{"compound": "ordered Hf₀.₅Zr₀.₅O₂", "space_group": "Pc", "system": "C–Ti complex (C_O–Ti_Hf), polar orthorhombic phase, Hf and Zr in alternate (001) planes, charge -1, spin 1/2, on the O site with 2 Hf and 1 Zr at a mean 2.11 Å, about C1 symmetry, nucleus: Ti with 1 C at 1.90 Å and 6 O at 2.06 to 2.42 Å, part of the defect, 1.9 Å from the atom with the most spin", "method": "HSE06", "remark": "transition-metal guests' couplings missed their lab check; this charge is never the stable one; much of the isotropic part may be the PAW potential's error; the orbital term is left out, and may be large", "isotropic part of the ⁴⁷Ti hyperfine tensor [MHz]": 2.56}
{"compound": "monoclinic HfO₂", "system": "Ti–Zr complex (Ti_Hf–Zr_Hf), charge -1, spin 1/2, about C1 symmetry, nucleus: Ti with 7 O at 2.03 to 2.32 Å, part of the defect and with the most spin", "method": "r2SCAN on HSE06 geometries", "remark": "transition-metal guests' couplings missed their lab check; much of the isotropic part may be the PAW potential's error; the orbital term is left out, and may be large; in a test radical the isotropic part was over 25% off the all-electron value", "isotropic part of the ⁴⁷Ti hyperfine tensor [MHz]": 23.5}
{"compound": "rutile TiO2", "space_group": "P42/mnm", "system": "Mo on Ti's site, charge +1, spin 1/2, about Cs symmetry, nucleus: Ti with 6 O at 1.93 to 2.01 Å, 3.61 Å from the atom with the most spin, mean of 2 alike", "method": "HSE06", "remark": "hardly checked against measurements for such a metal; its structure isn't quite that of the measured centre", "isotropic part of the ⁴⁷Ti hyperfine tensor [MHz]": -3.41, "⁴⁷Ti anisotropic hyperfine coupling b (A∥ = a + 2b) [MHz]": -0.44}
{"compound": "tetragonal SrTiO3", "space_group": "I4/mcm", "system": "Co on Ti's site, charge -1, spin 2, about C1 symmetry, nucleus: Ti with 6 O at 1.84 to 2.04 Å, 3.87 Å from the atom with the most spin, mean of 3 alike", "method": "DD-PBE0 on HSE06 geometries", "remark": "hardly checked against measurements for such a metal; the ground state is unsure; some of the distortion may be the host's own", "isotropic part of the ⁴⁷Ti hyperfine tensor [MHz]": -1.74, "⁴⁷Ti anisotropic hyperfine coupling b (A∥ = a + 2b) [MHz]": -0.29}
{"compound": "monoclinic Ga₂O₃", "system": "Li–Ti complex (Li_Ga–Ti_Ga), charge +2, spin 3/2, on the Ga site with 4 O at a mean 1.84 Å and the Ga site with 6 O at a mean 2.00 Å, about Cs symmetry, nucleus: Ti with 6 O at 1.88 to 2.13 Å, part of the defect, 3.65 Å from the atom with the most spin", "method": "DD-PBE0 on HSE06 geometries", "remark": "transition-metal guests' couplings missed their lab check; the ground state is unsure", "isotropic part of the ⁴⁷Ti hyperfine tensor [MHz]": 0.04, "⁴⁷Ti anisotropic hyperfine coupling b (A∥ = a + 2b) [MHz]": -0.04}
{"compound": "2H-AlN", "system": "Si–Ti complex (Si_Al–Ti_Al), charge +1, spin 1/2, about C1 symmetry, nucleus: Ti with 4 N at 1.95 to 2.06 Å, part of the defect and with the most spin", "method": "HSE06", "remark": "transition-metal guests' couplings missed their lab check; much of the isotropic part may be the PAW potential's error; the orbital term is left out, and may be large", "isotropic part of the ⁴⁷Ti hyperfine tensor [MHz]": 36.2}